{"formula": "tetragonal NaTl4O2I", "sg": "I4/mcm, #140", "xc": "r²SCAN+rVV10", "ΔEf [eV atom⁻¹]": -0.67}
{"formula": "TaSiICl7", "sg": "Pm", "xc": "r²SCAN+rVV10", "ΔEf [eV atom⁻¹]": -1.40}